DFT results

Within r2SCAN+rVV10//rev-vdW-DF2, the surface reaction Co(CH3C(O)CHC(CH2)O)_ads → Co_ads + CH3C(O)CHC(CH2)O_ads on Co(0001) (remark: the same calculation in rev-vdW-DF2 missed its lab check; the top lies below the separated reactants or products) is found to have an activation barrier from the adsorbed reactant of 0.36 eV.